1. rhombohedral NaAlSe2 (space group R3m, #160): r2SCAN0 calculated electronic band gap 3.41 eV
2. trigonal RbSnInBr6 (space group P312, #149): vdW-DF-cx highest Γ-point phonon frequency of the simulation cell 179.0 cm⁻¹
3. monoclinic CsHSe (space group P21/m, #11): MACE-MPA-0 (machine-learned potential) (remark: doubtful: it relaxed to a cell whose proportions differ from the given one's by over 8%) bulk modulus B0 12 GPa
4. 9R-barium ruthenium trioxide, uniaxial strain ∥ [0001]: -0.8%: hybrid DFT (HSE06) D(E) averaged from about 0.4 eV below to about 0.4 eV above EF 0.351 states/eV per atom, E(ε) − E(0) 0.623 meV per atom, uniaxial stress σ (positive in tension) -1.899 GPa
5. Rb2LiTeH (space group P4/mmm): hybrid DFT (HSE06) crystal density 3.354 g/cm^3, mean nearest-neighbour (NN) spacing 2.822 Å, a-axis length 5.630 Å, c lattice constant 4.787 Å, average distance from the Li site to its 2 nearest neighbors 2.393 Å
6. orthorhombic Be2Mg2STe3 (space group Pmm2, #25): HISS minimum optical phonon frequency ω_min at the Γ point (imaginary modes negative) 42.66 cm⁻¹
7. orthorhombic V3MoSi2Ge2 (space group Pmm2, #25): DFT-PBEsol crystal density 6.750 g/cm^3, mean nearest-neighbour (NN) spacing 2.531 Å, a-axis length 2.973 Å, unit-cell parameter b 7.715 Å, c lattice constant 4.828 Å, average distance from the V site to its 12 nearest neighbors 2.710 Å
8. orthorhombic Mg2PdO4 (space group Cmmm, #65): vdW-DF3-opt1 orientationally averaged effective hole mass (harmonic average) 1.901 m₀
9. Pb2HgO2Cl2 (space group C2/m): MACE-MPA-0 (machine-learned potential) volume per atom 22.9 Å³ per atom
10. tetragonal CsZnTlF4 (space group I4mm, #107), uniaxial strain ∥ [001]: +2%: DFT (r2SCAN) E(ε) − E(0) 0.755 meV per atom, uniaxial stress σ (positive in tension) 0.637 GPa
11. monoclinic SrCaCd4Se6 (space group C2, #5): DFT-PBEsol electron band mass 0.10 m₀
12. AlAs (aluminium arsenide), [001]–[110] shear strain: +1.2%: DFT-PBEsol E(ε) − E(0) 0.530 meV per atom, shearing stress 0.617 GPa
13. orthorhombic SrYPt2 (space group Amm2, #38), at the lattice parameters of CaYPt2: SCAN+rVV10 D(E) averaged from about 0.2 eV below to about 0.2 eV above EF 0.430 states/eV per atom, mean carrier speed at the Fermi energy 5.175 10⁵ m/s
14. MnNi3S4 (space group P-43m): optB88-vdW volume per atom 16.9 Å³ per atom
15. tetragonal MgWO4 (magnesium wolframate) (space group I41/a, #88): DFT-PBEsol (remark: doubtful: the cell is unstable against strain in DFT) elastic tensor component C11 152.5 GPa, elastic tensor component C12 78.38 GPa, elastic tensor component C13 80.11 GPa, elastic tensor component C33 136.2 GPa, elastic tensor component C44 5.99 GPa
16. monoclinic In2TiCl6 (space group C2/m, #12): DFT (LDA) (remark: doubtful: it includes the strain energy of another functional's geometry) E_f -1.40 eV/atom
17. Ca5Bi2O2 (space group P4/mmm): r2SCAN0 volume per atom 24.0 Å³ per atom
18. rhombohedral C5N4 (space group R3c, #161), P = 1 GPa: MACE-MPA-0+D3(BJ) (machine-learned potential) (remark: without LO-TO splitting) highest-frequency Γ mode without LO–TO splitting 2304 cm⁻¹
19. tetragonal Zr2AuCu (space group P4/mmm, #123): vdW-DF3-opt2 (remark: doubtful: it includes the strain energy of another functional's geometry) E_f -0.33 eV/atom
20. rhombohedral In2Ga5N6Sb (space group R3m, #160): DFT (r2SCAN) E_f -0.27 eV/atom
21. monoclinic C2H6Zn (space group P21/c, #14), P = 1.5 GPa: HSE06+D3 (remark: without LO-TO splitting) highest-frequency Γ mode without LO–TO splitting 3141 cm⁻¹
22. trigonal LiIrTe2 (space group P-3m1, #164), [11-20]–[1-100] shear strain: +6.75%: PET-OMAD-S (machine-learned potential) (remark: without LO-TO splitting) highest-frequency Γ mode without LO–TO splitting 332 cm⁻¹
23. rhombohedral CdZn2In2O6 (space group R3m, #160): hybrid DFT (HSE06) E_f -1.41 eV/atom
24. orthorhombic Zr4Ta4Si3Ge (space group Amm2, #38): PET-MAD-S 1.6 (machine-learned potential) volume per atom 18.3 Å³ per atom